{"compound": "Sn₅STe₄", "space_group": "#44", "system": "under 8 GPa", "method": "DFT-HSE06", "calculated VBM–CBM gap [eV]": 0.0}